According to r²SCAN, SrHgF4 (space group P4/mmm, No. 123) has a calculated smallest direct band-gap energy E_g,dir of 3.00 eV and a calculated band gap with SOC of 2.77 eV.
According to r²SCAN, SrCoIrGe2 (space group I-4m2) has an average Bader charge of Sr of 1.39 e, an average Bader charge of Co of -0.04 e, an average Bader charge of Ir of -1.03 e and an average Bader charge of Ge of -0.16 e.